First-principles data

A free-standing 2D crystal of Ga1 In1 Se2 (uniaxially strained in-plane by -1.6%, normal to a shortest lattice vector) was studied in HSE06+D3(BJ) (remark: doubtful), where its E_vac − E_CBM equals 4.00 eV.

Within DFT (PBE), orthorhombic Al1 Co2 Fe1 (space group Cmmm, no. 65) (Cmmm atomic arrangement with 67% mixed pairs) (remark: doubtful: it includes the strain energy of another functional's geometry) is found to have a total energy minus that of the Cmmm configuration in which 50% of pairs are unlike of -16.50 meV per atom.

Within DFT-LDA, ZrMoCl4 (space group P2/m) (on the lattice of VMoCl4) is found to have a density of states within about 0.2 eV of the Fermi energy of 0.322 states/eV per atom.

Within PBE+U, monoclinic Co1 Li3 Mn4 O8 (space group C2/m, no. 12) is found to have a net magnetization of 0.25 μ_B/atom.

hexagonal Se4 Ti1 W1 (space group P-6m2, no. 187) was studied in DFT-LDA (remark: doubtful: it includes the strain energy of another functional's geometry), where its formation energy equals -0.79 eV atom⁻¹.

rhombohedral Li2 Nb1 O6 Ta1 (space group R-3, no. 148) ((0001)-plane biaxial strain: +2%) was studied in DFT (PBE), where its relative change in the (0001) interplanar spacing equals -1.359 %.

Within r2SCAN+D3(BJ), Hf3Zr2S3Se7 (space group P3m1) is found to have a formation energy of -1.66 eV atom⁻¹.

Within MACE-MPA-0 (machine-learned potential), rhombohedral La5 Lu1 O9 (space group R3, no. 146) is found to have a V/N of 15.9 Å^3/atom.

monoclinic Ni1 P1 S3 (space group C2/m, no. 12) was studied in PBE+D3(BJ) (remark: not the ground state), where its V/N equals 17.7 Å^3/atom.

monoclinic Nb3 S8 Ta1 (space group P2/m, no. 10) ((001)-plane biaxial strain: -1.5%) was studied in MACE-MPA-0 (machine-learned potential) (remark: doubtful: it relaxed to a cell whose proportions differ from the given one's by over 8%), where its V/N equals 20.1 Å^3/atom.

monoclinic Ge2 Si2 Ta1 W1 (space group Cm, no. 8) was studied in PET-OMAD-S (machine-learned potential), where its polycrystalline shear modulus in the Voigt-Reuss-Hill approximation equals 130.0 GPa and its Young's modulus (Voigt–Reuss–Hill average) equals 314.1 GPa.

tetragonal Ba2 O6 Ti1 Zr1 (space group P4/mmm, no. 123) ((001)-plane biaxial strain: +3%) was studied in DFT (PBE), where its hole effective mass (harmonic mean over directions) equals 1.241 m0.